Compound & Space group & Functional & Computed VBM–CBM gap [eV] \\
\hline
rhombohedral Pd2Se3 & R-3m & HSE06 & 0.00 \\
orthorhombic HfO8Zr3 & Pmm2 & HSE06@PBE & 6.17 \\